Simulation summary

At the r2SCAN-D4//ωB97X-D3(BJ) level, gaseous SnH2(NH3) (name: amminedihydridotin) (remark: not checked against measurements) shows an ionisation energy (vertical) of 7.65 eV, an ionization energy (adiabatic) of 7.23 eV, an AEA to a weakly bound anionic complex of fragments of 0.68 eV and an anion vertical detachment energy (anion consists of loosely bound fragments) of 1.54 eV. According to PBE0-D3(BJ)//ωB97X-D3(BJ), gaseous Ru(OH)2 (name: dihydroxoruthenium) (remark: not checked against measurements) has an ionisation energy (vertical) of 9.05 eV, an EA_vert of 1.24 eV, an adiabatic electron affinity E_ea of 1.39 eV and a first VDE of the corresponding monoanion of 1.51 eV. At the PBE0-D3(BJ)//ωB97X-D3(BJ) level, gaseous AlH(iBu) (name: hydrido(isobutyl)aluminium) (remark: not checked against measurements) shows an ionisation energy (vertical) of 7.15 eV, an EA_vert of 0.52 eV, an adiabatic electron affinity E_ea of 0.93 eV and a first VDE of the corresponding monoanion of 1.19 eV. At the PBE0-D3(BJ)//ωB97X-D3(BJ) level, gaseous RhCl2 (name: rhodium dichloride) (remark: not checked against measurements) shows an ionisation energy (vertical) of 10.00 eV, an EA_vert of 3.08 eV, an adiabatic electron affinity E_ea of 3.18 eV and a first VDE of the corresponding monoanion of 3.33 eV. At the PBE0-D3(BJ)//ωB97X-D3(BJ) level, gaseous SnF2(NH2) (name: amidodifluorotin) (remark: not checked against measurements) shows an ionisation energy (vertical) of 9.62 eV, an EA_vert of 2.47 eV, an adiabatic electron affinity E_ea of 3.08 eV and a first VDE of the corresponding monoanion of 3.63 eV. According to CCSD(T)//ωB97X-D3(BJ), gaseous SiMe2 (name: dimethylsilicon) (remark: not checked against measurements) has an ionisation energy (vertical) of 8.30 eV, an ionization energy (adiabatic) of 7.85 eV, an EA_vert of 0.30 eV and a first VDE of the corresponding monoanion of 0.50 eV. According to ωB97M-V//ωB97X-D3(BJ), gaseous PhCF3 (name: trifluoromethylbenzene) has an ionisation energy (vertical) of 9.77 eV and an ionization energy (adiabatic) of 9.52 eV. At the CCSD(T)//ωB97X-D3(BJ) level, gaseous ScCl (name: scandium monochloride) (remark: not checked against measurements; a ground state's spin is unsure; not a one-electron transition, so may not be a spectrum's first strong band) shows an ionisation energy (vertical) of 6.68 eV.